Simulation summary

B4P3Sb [Amm2], [100] axis strained uniaxially by -0.75% | PBEsol | theoretical minimum direct band gap 0.445 eV
MgSe [P42/mnm], -0.8% biaxial strain in the (100) plane | evGW@r2SCAN | theoretical minimum direct band gap 4.945 eV [experiment: unstrained MgSe (zinc blende, F-43m): band gap = 4.05 eV (300 K)]